Simulation summary

Task: estimate the r2SCAN result for RbIn(SeO3)2 (space group Pnma, No. 62) (at 300 K).
Answer: median v_g (heat carriers, highest-κ direction) 1.7 km s⁻¹ and median phonon scattering time for heat-carrying modes in the direction of best heat conduction 3.9 ps

Task: estimate the r2SCAN result for CaGa2As2 (space group P63/mmc, No. 194) (at 600 K).
Answer: lattice thermal conductivity 3.5 W/mK, monoisotopic lattice thermal conductivity 3.5 W/mK, lattice contribution to the thermal conductivity with 100 nm grains 2.7 W/mK, thermal diffusivity α (lattice only) 2.0 mm²/s, isochoric heat capacity Cv 1.78 MJ/(m³ K) and specific-heat-weighted anharmonic phonon linewidth in percent of frequency 2.2